- Mn2CuPb (F-43m): GGA-PBEsol crystal density 10.35 g/cm3, average nearest-neighbour interatomic distance 2.707 Å, a-axis lattice constant 6.251 Å, ⟨d⟩ from the Pb site to its 8 NNs 2.707 Å
- SnPb5SeTe5 (Cm): r²SCAN ⟨d⟩ from the Pb site to its 6 NNs 3.243 Å
- Sc5GeSeS4 (C2/m), +1.2% biaxial strain in the (010) plane: r²SCAN a-axis lattice constant 12.05 Å, b-axis lattice constant 5.240 Å, c-axis lattice parameter 7.608 Å, crystal density 3.679 g/cm3, average nearest-neighbour interatomic distance 2.625 Å, shortest Se–neighbor distance in the first coordination shell 2.654 Å
- In4AlN5 (Cm): HSE a-axis lattice constant 11.40 Å, b-axis lattice constant 3.425 Å, c-axis lattice parameter 8.429 Å, crystal density 6.450 g/cm3, average nearest-neighbour interatomic distance 2.049 Å, lattice angle β of the conventional cell 119.5 deg
- MgZrHg (P4/nmm): rSCAN mean atomic volume 21.5 Å³ per atom
- C4H5N3O5 (P-1), -3.6% biaxial strain in the (001) plane, other dimensions held: DSH theoretical minimum direct band gap 5.229 eV
- Mn8Co10NiPd (I4/mmm), at 2.5 GPa: r²SCAN net magnetization 1.87 μB per atom
- NaBaZrNbO6 (F-43m): GGA-PBEsol mean atomic volume 13.5 Å³ per atom
- Fe2Au5Si (Pbam): r²SCAN (remark: not the ground state) net magnetization 0.81 μB per atom
- Pb2Sn2ZnS5 (R3m): BEEF-vdW density of states N(E) averaged over approximately E_F ± 0.2 eV 0.026 states/eV per atom
- Cs2AlGaS4 (C2): GGA-PBEsol elastic-constant Debye temperature T_D 134.2 K
- Y2ScInSb4 (I-4m2): r²SCAN theoretical electronic band gap 0.00 eV
- Ta2Ir5Co (Amm2), +1% biaxial strain in the (001) plane, other dimensions held: r²SCAN density of states N(E) averaged over approximately E_F ± 0.2 eV 0.449 states/eV per atom, E(ε) − E(0) 6.991 meV/atom, mean in-plane stress (negative in compression) 7.653 GPa
- Ba3SrRh2O8 (P-3m1): HSE theoretical electronic band gap 1.52 eV
- PbAs (P-3m1): rev-vdW-DF2 density of states N(E) averaged over approximately E_F ± 0.2 eV 0.390 states/eV per atom, mean Fermi velocity ⟨v_F⟩ 6.002 10⁵ m/s, relative energy E_rel (reference: C2/m structure) 118.6 meV/atom
- CSe2 (P42/mnm), at 4 GPa: HSE06+D3 (remark: doubtful) m_h* (harmonic average over directions) 0.489 m0
- AlBiS (Cmc21), -3% biaxial strain in the (001) plane: HSE theoretical electronic band gap 0.00 eV
- MgTaIr2 (Fm-3m): DFT-LDA optical reflectivity at a wavelength of 589 nm 45.56 %, RI at 589 nm 3.449, imaginary refractive index (589 nm) 2.356, RI at 193 nm 1.438, imaginary refractive index (193 nm) 2.373
- Na2MgH4 (I4/mmm): r²SCAN (remark: doubtful) electron effective mass m* 0.59 m0
- Nb3C2 (Cmcm): SevenNet-l3i5 (machine-learned potential) (remark: without LO-TO splitting) ω_max(Γ) 644 cm⁻¹
- AgCNSe (Pnnm): MACE-MPA-0 (machine-learned potential) Hill-averaged shear modulus G_H 6.87 GPa, E_Hill 18.76 GPa, Hill-averaged Poisson ratio 0.364, longitudinal wave speed c_L in a polycrystal 2.936 km/s, polycrystalline transverse sound velocity 1.357 km/s, elastic-constant Debye temperature T_D 158.5 K
- MnCo5Ga4 (P4/mmm): optB86b-vdW (remark: doubtful: it includes the strain energy of another functional's geometry) formation energy from the elements -0.25 eV per atom
- NbS2 (Pa-3): DFT-LDA mean atomic volume 17.8 Å³ per atom
- MoWO5 (C2/c): r²SCAN density of states N(E) averaged over approximately E_F ± 0.4 eV 0.451 states/eV per atom
- Ni4Sn3In (Cm): SG4 mean atomic volume 16.8 Å³ per atom
- Hf2VAl (P4/mmm), on the lattice of Hf2VIn: DFT-LDA net magnetization 0.14 μB per atom
- TaRhCoCu (F-43m): GGA-PBEsol (remark: without LO-TO splitting) ω_max(Γ) 228 cm⁻¹
- WSe3O12 (C2), -1% uniaxial strain along [001]: GGA-PBEsol (remark: doubtful: the gap is so narrow that the bands may be crossed or inverted) theoretical electronic band gap 0.02 eV
- Pb2Mg2SSe3 (P4mm), at 6 GPa: HSE mean atomic volume 22.5 Å³ per atom
- Ca2CoPt3 (R-3m): MACE-MPA-0 (machine-learned potential) (remark: not the ground state) formation energy from the elements -0.73 eV per atom
- GeSnO3 (Pm-3m): TM formation energy from the elements -1.15 eV per atom
- InAl2As2Sb (Cm), on the lattice of InAl2P2Sb: r²SCAN theoretical minimum direct band gap 1.536 eV